Compound  Space group  Theory  Bulk modulus B0 [GPa]
Sr2Ir3O8  R-3m  SevenNet-0 (machine-learned potential)  110
Y2SeTe2  Amm2  r2SCAN  48
Nb2GeS  Imm2  PET-OMat-S (machine-learned potential)  162
AlIn2P2As  Cm  MACE-MPA-0 (machine-learned potential)  71
Fe2Co3PtNi2  R3m  PET-OMat-S (machine-learned potential)  178
In2GaAlSb3As  Amm2  MACE-MPA-0 (machine-learned potential)  47
Cs4IBr3  Pm-3m  PBEsol  12
In4NP2As  R3m  PBE  62